First-principles data

| Compound | Space group | Case | Method | Remark | Result |
|---|---|---|---|---|---|
| 2H β-GaSe | - | nickel replacing selenium, 1 in 16 | HSE06 hybrid DFT | doubtful: it includes the strain energy of another functional's geometry | substitution energy 3.2 eV |
| monoclinic VPt₄ | C2/m | tungsten replacing vanadium, 1 in 6 | r²SCAN+SOC | doubtful: it includes the strain energy of another functional's geometry | substitution energy 0.7 eV |
| tetragonal Au₄Al (110) | I4/m | 10.2 Å film | DFT (PBEsol) | doubtful | density of electronic states g(E) within roughly 0.2 eV on either side of the Fermi level 0.262 states/eV per atom |
| rhombohedral ZrNb₃C₄ | R-3m | boron replacing carbon (next to 3 Nb and 3 Zr), 1 in 16 | r2SCAN meta-GGA | - | unit-cell parameter a 3.210 Å; unit cell dimension c 31.53 Å; ⟨d⟩ from the doped site to its 6 NNs 2.309 Å; lattice volume change on a per-atom basis 0.588 % |
| chalcopyrite ZnSnN₂ (110) | - | 6.7 Å film | HSE06 hybrid DFT | - | γ_surf 1.6 J/m^2 |
| monoclinic Al₃Ga₃PAs₂Sb₃ | Cm | - | MACE-MPA-0 (machine-learned potential) | - | atomic volume 26 Å³ per atom |
| hexagonal La₃CoAl₃Si₂ | P-62m | - | DFT (PBEsol) | - | density of electronic states g(E) within roughly 0.2 eV on either side of the Fermi level 0.452 states/eV per atom; modulus of rigidity (Hill average) 50.86 GPa; Hill Young's modulus E_H 126.7 GPa; c11 123.2 GPa; c12 47.66 GPa; c13 65.00 GPa |
| orthorhombic In₃As₂Sb (110) | Cmc2₁ | 8.6 Å film | HISS | - | calculated E_g (direct) 1.822 eV |
| SrI2 | R-3m | Se substituting for I (site 2 of 2), 1 in 16 | TASK | - | net spin magnetic moment per cell 1.037 Bohr magnetons; largest on-site spin moment 0.537 Bohr magnetons |
| tetragonal Fe₂Ge₃ | P-4c2 | bismuth replacing germanium (5-fold site), 1 in 24 | r²SCAN+rVV10 | doubtful | net spin magnetic moment per cell 0.018 Bohr magnetons; largest on-site spin moment 2.038 Bohr magnetons |
| MgZn3S2Se2 | P3m1 | Ag substituting for Zn (site 4 of 6), 1 in 18 | MACE-MPA-0 (machine-learned potential) | - | substitution energy 1.8 eV |
| monoclinic ZrSn₂S₅Se | Cm | - | r²SCAN+D3(BJ) | - | atomic volume 24 Å³ per atom |